First-principles data

4H-carborundum, vacancy-mediated Sn diffusion on the Si sublattice, path: the lowest for long-range travel within one plane, charge -2 by HSE06 (remark: a rival form or path lies close; not checked against measurements) -> migration volume ΔV<sub>m</sub> = ∂E<sub>m</sub>/∂P -1.3 Å³